DFT results

Q: What does rev-vdW-DF2//r²SCAN+rVV10 give for the reaction N-H* + HfCp(NMe2)3 → N-Hf(C5H5)(NMe2)2* + HNMe2 (HfCp(NMe2)3 = (cyclopentadienyl)tris(dimethylamido)hafnium) on NH-terminated TiN(111) (a full NH monolayer on the sites of the next N layer) (0.93 nm² cell) (remark: r2SCAN+rVV10 missed its lab check on barriers; a higher saddle may lie on the way; crowded by its periodic images; the saddle covers only part of the step)?
A: The activation barrier relative to the adsorbed state is 1.70 eV and the apparent activation energy relative to the separated reactants is 0.91 eV.

Q: What does rev-vdW-DF2//r²SCAN+rVV10 give for MoO2Cl2 adsorbed on a full inhibitor layer of benzoic acid (bound by PhCOOH + OH* → C7H5O2* + H2O; 3.4 per nm²), less one molecule per cell, on OH-terminated amorphous SiO2 (4.1 OH nm⁻²) (1.45 nm² cell) (remark: not checked against measurements; one patch of a glass that a learned potential made; the slab has a lower form)?
A: The energy of molecular adsorption, with negative values meaning bound is -0.79 eV.

Q: What does transition-state theory on HSE06-D3(BJ)//r²SCAN+rVV10 give for the reaction [C6H6N]* + MoO2Cl2 → Cl* + [C6H6N]MoO2Cl at a full inhibitor layer of aniline (bound by aniline + NH2* → C6H6N* + NH3; 3.8 per nm²), less one molecule per cell, on aminated m-HfO2(001) with 3.8 bridging NH2/nm² and 3.8 bridging OH/nm² (1.06 nm² cell, gas at 10 Pa) (remark: not checked against measurements; in the adsorbed product the ligand only bridges to the surface; no saddle was found; the products lie above the transition state; the slab has a lower form; with estimated vibrations)?
A: The log10 of the net rate per site in s⁻¹ at 250 °C, for this reaction in the absence of competing ones is -1.6, the log10 of the net rate per site in s⁻¹ at 400 °C, for this reaction in the absence of competing ones is 0.8 and the log10 of the net rate per site in s⁻¹ at 550 °C, for this reaction in the absence of competing ones is 1.6.

Q: What does transition-state theory on optB88-vdW//r²SCAN+rVV10 give for (cyclopentadienyl)tris(dimethylamido)hafnium adsorbed on a full inhibitor layer of octylphosphonic acid (bound by OctPO3H2 → PC8H18O3* + ½ H2; 5.4 per nm²), less one molecule per cell, on clean copper (111) surface (1.48 nm² cell) (remark: not checked against measurements; the reference layer relaxed to a lower form; with estimated vibrations)?
A: The log10 of the molecular desorption rate constant in s⁻¹ at 150 °C is 10.7 and the log10 of the molecular desorption rate constant in s⁻¹ at 250 °C is 12.3.